Simulation summary

Ti3Mn2O8 (C2/m, no. 12) was studied in r²SCAN+U, where its energy of formation equals -2.91 eV per atom.

OsZnSrO5 (P-1, no. 2) was studied in r²SCAN, where its energy of formation equals -1.82 eV per atom.

Within r²SCAN+rVV10, LiUO2(AsO4)·4H2O (P4/n, no. 85) is found to have an energy of formation of -1.67 eV per atom.

Nb2Sr4O9 (P6_3/m, no. 176) was studied in r²SCAN, where its energy of formation equals -3.18 eV per atom.